| Formula | Symmetry | Functional | Remark | Formation energy per atom [eV atom⁻¹] |
|---|---|---|---|---|
| Na3Li2CrO4 | Pmn21 | PBE+U | - | -1.83 |
| HgCdSTe | R3m | SCAN | doubtful: it includes the strain energy of another functional's geometry | -0.30 |
| Ni2TeCS2 | P2_1 | LDA | doubtful: it includes the strain energy of another functional's geometry | 0.18 |
| MoV2NbSe6 | R3 | PW91 | doubtful: it includes the strain energy of another functional's geometry | -0.59 |
| NiFeO2 | C2/m | revPBE | - | -0.83 |
| NiPtGe2 | P2_1/m | r²SCAN+rVV10 | doubtful: it includes the strain energy of another functional's geometry | -0.40 |
| Al4AsSb3 | P-4m2 | PBE | - | -0.22 |
| ReTaSe4 | P-6m2 | SevenNet-l3i5 (machine-learned potential) | doubtful: it includes the strain energy of another functional's geometry | -0.42 |